Computed values

Compound; Symmetry; Case; Method; Remark; Result
GdGaAl2O6; Cm; -; HSE06+D3(BJ); -; calculated band gap 4.72 eV
CdMnO2; R3m; -; MACE-MPA-0 (machine-learned potential); "not the ground state; without LO-TO splitting"; highest zone-center phonon 455 cm-1
ScAlN2; P3m1; under biaxial strain of -3% in the (0001) plane; DFT-HSE06; -; calculated band gap 4.22 eV
GeTiN2; R-3m; 15 GPa; DFT-r2SCAN; -; mean Fermi velocity 3.181 10⁵ m/s
TiGe3O8; Pmmm; -; SevenNet-0 (machine-learned potential); -; volume 10.0 Å³/atom
parascandolaite (potassium trifluoromagnesate); -; (001) in-plane biaxial strain of +3.6%, no out-of-plane cell relaxation; PET-OMAD-S (machine-learned potential); -; "energy relative to the unstrained cell 16.16 meV/atom; mean in-plane stress, positive in tension 5.138 GPa"
PtPdSe4; P21/c; -; rev-vdW-DF2; -; volume 22.3 Å³/atom
La3GdPt4Bi4; P-43m; +1.5% uniaxial strain along [001], other dimensions held; MACE-MPA-0 (machine-learned potential); -; "energy relative to the unstrained cell 2.373 meV/atom; uniaxial stress, positive in tension 1.780 GPa"